DFT results

Mn3Fe4Co2Ni in Pmmm, orthorhombic was studied in PET-OMat-S (machine-learned potential), where its frequency of the lowest Γ-point optical mode (negative values denote imaginary frequencies) equals 56.45 1/cm.
Within PET-MAD-S 1.6 (machine-learned potential), a neutral vacant Ca site in CaIrPtSi2 in P4/nmm, tetragonal (30-atom host supercell, chemical potentials taken from the elemental phases) is found to have a formation energy of 3.48 eV.
Within HSE06 hybrid DFT, the (0001) face of hexagonal LaH3O3 in P6_3/m, hexagonal (3.8 Å thick film) is found to have a calculated bandgap energy of 5.87 eV.
Within DFT-LDA, a neutral Ge-on-I antisite (next to 1 Ge and 2 Sr) in a sheet of SrGe2I6 (27-atom cell) is found to have a net magnetic moment of the simulation cell (spin only) of 3 Bohr magnetons and a maximum local spin moment of 0.811 Bohr magnetons.